Calculated properties

With r2SCAN+rVV10 with HSE06 band edges, we obtain for a film of cubic AlP (110) on bixbyite Dy2O3 (110) (remark: 4f levels left out) a valence band offset E_v(AlP) − E_v(Dy2O3) of 2.96 eV and a conduction band offset E_c(AlP) − E_c(Dy2O3) of -0.272 eV. With r2SCAN+rVV10 with HSE06 band edges, we obtain for a film of cubic NaCl (100) on tetragonal PdS (001) a valence band offset E_v(NaCl) − E_v(PdS) of -2.97 eV and a conduction band offset E_c(NaCl) − E_c(PdS) of 2.84 eV. Calculations on a film of tetragonal LaCuOS (101) on tetragonal LaCuOSe (101), fit 3 with r2SCAN+rVV10 with HSE06 band edges yield a valence band offset E_v(LaCuOS) − E_v(LaCuOSe) of -0.377 eV and a conduction band offset E_c(LaCuOS) − E_c(LaCuOSe) of -0.144 eV. With r2SCAN+rVV10 with HSE06 band edges, we obtain for a film of cubic SrF2 (111) on trigonal CaMg2Sb2 (0001) a valence band offset E_v(SrF2) − E_v(CaMg2Sb2) of -6.09 eV and a conduction band offset E_c(SrF2) − E_c(CaMg2Sb2) of 1.81 eV. Calculations on a film of α-CaF2 (111) on rhombohedral NaLuS2 (0001) with r2SCAN+rVV10 with HSE06 band edges yield a valence band offset E_v(CaF2) − E_v(NaLuS2) of -5.03 eV and a conduction band offset E_c(CaF2) − E_c(NaLuS2) of 1.21 eV. Calculations on a film of rhombohedral SrCN2 (01-12) on NaCl-type NaI (110) with r2SCAN+rVV10 with HSE06 band edges yield a valence band offset E_v(SrCN2) − E_v(NaI) of 0.221 eV and a conduction band offset E_c(SrCN2) − E_c(NaI) of 0.160 eV. Calculations on a film of cubic NaCl (100) on tetragonal LaOF (001) with r2SCAN+rVV10 with HSE06 band edges yield a valence band offset E_v(NaCl) − E_v(LaOF) of -1.38 eV and a conduction band offset E_c(NaCl) − E_c(LaOF) of -1.08 eV. With r2SCAN+rVV10 with HSE06 band edges, we obtain for P42/mnm MgF2(100) on Pnma GeSe(100) a valence band offset E_v(MgF2) − E_v(GeSe) of -6.60 eV and a conduction band offset E_c(MgF2) − E_c(GeSe) of 1.70 eV. Calculations on F-43m CdS(110) on I4/mmm Bi2O2Te(103) with r2SCAN+rVV10 with HSE06 band edges yield a valence band offset E_v(CdS) − E_v(Bi2O2Te) of -1.10 eV and a conduction band offset E_c(CdS) − E_c(Bi2O2Te) of 0.808 eV. Calculations on a film of cubic ZnFe2O4 (100) on cubic CoCr2O4 (100) with r2SCAN+rVV10 with HSE06 band edges yield a valence band offset E_v(ZnFe2O4) − E_v(CoCr2O4) of -0.190 eV and a conduction band offset E_c(ZnFe2O4) − E_c(CoCr2O4) of -1.16 eV. With r2SCAN+rVV10 with HSE06 band edges, we obtain for a film of cubic Mg2Ge (111) on tetragonal BaO2 (001) a valence band offset E_v(Mg2Ge) − E_v(BaO2) of 3.04 eV and a conduction band offset E_c(Mg2Ge) − E_c(BaO2) of -0.396 eV. With r2SCAN+rVV10 with HSE06 band edges, we obtain for Fm-3m KF(100) on Pa-3 SrN2O6(100) a valence band offset E_v(KF) − E_v(SrN2O6) of 1.86 eV and a conduction band offset E_c(KF) − E_c(SrN2O6) of 4.48 eV. Calculations on a film of olivine-type BeAl2O4 (101) on hexagonal GaN (11-20) with r2SCAN+rVV10 with HSE06 band edges yield a valence band offset E_v(BeAl2O4) − E_v(GaN) of -2.18 eV and a conduction band offset E_c(BeAl2O4) − E_c(GaN) of 3.03 eV. Calculations on a film of cubic ZnTe (110) on NaCl-type LiI (100), fit 3 with r2SCAN+rVV10 with HSE06 band edges yield a valence band offset E_v(ZnTe) − E_v(LiI) of 1.31 eV and a conduction band offset E_c(ZnTe) − E_c(LiI) of -1.62 eV. With r2SCAN+rVV10 with HSE06 band edges, we obtain for a film of trigonal MgBr2 (0001) on tetragonal HgCdTe2 (112) [zincblende (110)], fit 3 a valence band offset E_v(MgBr2) − E_v(HgCdTe2) of -2.73 eV and a conduction band offset E_c(MgBr2) − E_c(HgCdTe2) of 2.30 eV. With r2SCAN+rVV10 with HSE06 band edges, we obtain for a film of monoclinic Cu2SiSe3 (010) on orthorhombic BaNb2O6 (010) a valence band offset E_v(Cu2SiSe3) − E_v(BaNb2O6) of 3.61 eV and a conduction band offset E_c(Cu2SiSe3) − E_c(BaNb2O6) of 0.686 eV. With r2SCAN+rVV10 with HSE06 band edges, we obtain for a film of cubic GaP (111)B on cubic C (111) a valence band offset E_v(GaP) − E_v(C) of 0.460 eV and a conduction band offset E_c(GaP) − E_c(C) of -2.63 eV. Calculations on a film of B1 MgO (100) on tetragonal InGaP2 (001) [zincblende (100)], fit 2 with r2SCAN+rVV10 with HSE06 band edges yield a valence band offset E_v(MgO) − E_v(InGaP2) of -2.54 eV and a conduction band offset E_c(MgO) − E_c(InGaP2) of 2.37 eV. Calculations on Fm-3m LiCl(100) on I-42d CuGaS2(110) with r2SCAN+rVV10 with HSE06 band edges yield a valence band offset E_v(LiCl) − E_v(CuGaS2) of -2.69 eV and a conduction band offset E_c(LiCl) − E_c(CuGaS2) of 3.02 eV. With r2SCAN+rVV10 with HSE06 band edges, we obtain for a film of rhombohedral AgScO2 (0001) on chalcopyrite AgGaTe2 (103) a valence band offset E_v(AgScO2) − E_v(AgGaTe2) of -1.20 eV and a conduction band offset E_c(AgScO2) − E_c(AgGaTe2) of 1.26 eV. With r2SCAN+rVV10 with HSE06 band edges, we obtain for a film of orthorhombic LaYO3 (100) on spinel ZnCr2O4 (110) a valence band offset E_v(LaYO3) − E_v(ZnCr2O4) of -1.41 eV and a conduction band offset E_c(LaYO3) − E_c(ZnCr2O4) of 0.686 eV. Calculations on a film of zinc-blende AgI (110) on cubic ScAuSn (110) with r2SCAN+rVV10 with HSE06 band edges yield a valence band offset E_v(AgI) − E_v(ScAuSn) of -1.82 eV and a conduction band offset E_c(AgI) − E_c(ScAuSn) of 0.306 eV. With r2SCAN+rVV10 with HSE06 band edges, we obtain for a film of layered perovskite Ca3Ti2O7 (100) on cubic SiGe (110) a valence band offset E_v(Ca3Ti2O7) − E_v(SiGe) of -3.72 eV and a conduction band offset E_c(Ca3Ti2O7) − E_c(SiGe) of -0.695 eV. Calculations on a film of rhombohedral Al2O3 (01-12) on trigonal SrZn2P2 (0001), fit 2 with r2SCAN+rVV10 with HSE06 band edges yield a valence band offset E_v(Al2O3) − E_v(SrZn2P2) of -3.57 eV and a conduction band offset E_c(Al2O3) − E_c(SrZn2P2) of 3.18 eV. Calculations on a film of hexagonal WSe2 (0001) on cubic BeS (111)B with r2SCAN+rVV10 with HSE06 band edges yield a valence band offset E_v(WSe2) − E_v(BeS) of 0.654 eV and a conduction band offset E_c(WSe2) − E_c(BeS) of -2.01 eV. With r2SCAN+rVV10 with HSE06 band edges, we obtain for C2/m Lu2Si2O7(110) on Fd-3m Si(111) a valence band offset E_v(Lu2Si2O7) − E_v(Si) of -4.53 eV and a conduction band offset E_c(Lu2Si2O7) − E_c(Si) of 1.08 eV. With r2SCAN+rVV10 with HSE06 band edges, we obtain for a film of hexagonal ZnO (10-10) on monoclinic ScNbO4 (010) a valence band offset E_v(ZnO) − E_v(ScNbO4) of 1.13 eV and a conduction band offset E_c(ZnO) − E_c(ScNbO4) of -1.49 eV. Calculations on a film of monoclinic Cu2SnS3 (010) on monoclinic Cu2GeSe3 (010), fit 2 with r2SCAN+rVV10 with HSE06 band edges yield a valence band offset E_v(Cu2SnS3) − E_v(Cu2GeSe3) of -0.159 eV and a conduction band offset E_c(Cu2SnS3) − E_c(Cu2GeSe3) of -0.0402 eV. With r2SCAN+rVV10 with HSE06 band edges, we obtain for a film of cubic LiCl (100) on cubic MgS (100), fit 2 a valence band offset E_v(LiCl) − E_v(MgS) of -2.30 eV and a conduction band offset E_c(LiCl) − E_c(MgS) of 1.76 eV. Calculations on a film of tetragonal AgInS2 (101) on tetragonal CuInSe2 (101) with r2SCAN+rVV10 with HSE06 band edges yield a valence band offset E_v(AgInS2) − E_v(CuInSe2) of -0.624 eV and a conduction band offset E_c(AgInS2) − E_c(CuInSe2) of 0.0879 eV. Calculations on a film of rhombohedral GeSb2Te4 (0001) on rhombohedral TlBiS2 (0001) with r2SCAN+rVV10 with HSE06 band edges yield a valence band offset E_v(GeSb2Te4) − E_v(TlBiS2) of -0.118 eV and a conduction band offset E_c(GeSb2Te4) − E_c(TlBiS2) of -0.287 eV. With r2SCAN+rVV10 with HSE06 band edges, we obtain for a film of trigonal PtS2 (0001) on trigonal Pd3P2S8 (0001) a valence band offset E_v(PtS2) − E_v(Pd3P2S8) of 1.23 eV and a conduction band offset E_c(PtS2) − E_c(Pd3P2S8) of -0.0891 eV.